Simulation summary

- Zn<sub>3</sub>In<sub>2</sub>Te<sub>2</sub> (space group No. 166), on the lattice of Ni3In2Te2: DFT-r2SCAN (remark: doubtful) density of states within about 0.2 eV of the Fermi level 0.324 states/eV per atom
- tetragonal Ag₂CuTaTe₄ (space group P4̄2m), at 1.5 GPa: rev-vdW-DF2 calculated smallest direct gap 1.589 eV
- CaYPdAg (space group F-43m): DFT-r2SCAN volume 22.6 Å³/atom
- α-Si<sub>3</sub>N<sub>4</sub>, +6.75% shear strain between [0001] and [11-20]: r2SCAN+D3(BJ)-ATM mean electronic relative permittivity 4.040, long-wavelength refractive index (mean over directions) 2.010 [expt.: unstrained Si3N4 (phase not stated): electronic permittivity = 4; unstrained Si3N4 (α, P31c): refractive index = 2.1 (single crystal)]
- Cd<sub>5</sub>HgTe<sub>6</sub> (space group No. 156): Stillinger-Weber (force field) bulk modulus 43 GPa
- NiAuSn<sub>2</sub> (space group No. 164): DFT-HSE06 density of states within about 0.4 eV of the Fermi level 0.349 states/eV per atom, highest zone-centre vibration of the computed cell 218.5 cm⁻¹, energy of mixing from AuSn and NiSn in the P63/mmc structure -30.68 meV/atom
- CdAlInSeTe<sub>3</sub> (space group No. 1): r2SCAN+D3(BJ)-ATM hole mass (harmonic mean over directions) 0.337 m_e, highest zone-centre vibration of the computed cell 343.2 cm⁻¹
- Ca<sub>3</sub>Hg<sub>2</sub>P<sub>4</sub> (space group No. 12), on the lattice of Ca3Zn2P4: DFT-r2SCAN mean distance to the nearest neighbour 2.576 Å, mean distance from the Hg site to its 4 nearest neighbours 2.609 Å
- Fr<sub>2</sub>CuAgTiS<sub>4</sub> (space group No. 21): r2SCAN+D3(BJ)-ATM lowest optical phonon at the zone centre (negative if imaginary) 24.36 cm⁻¹, mean electronic relative permittivity 4.969, long-wavelength refractive index (mean over directions) 2.229
- PtGeS (space group P213): PET-MAD-S 1.6 (machine-learned potential) bulk modulus 144 GPa
- Cs<sub>2</sub>NaLiMn<sub>2</sub>Te<sub>4</sub> (space group No. 21): DFT-PBEsol (remark: not the ground state) volume 32.3 Å³/atom
- Sc<sub>4</sub>CSeS<sub>2</sub> (space group No. 10): DFT-PBEsol lowest optical phonon at the zone centre (negative if imaginary) 135.3 cm⁻¹, electron-phonon coupling constant λ 0.295, electrons' mean free path at 300 K 7.424 nm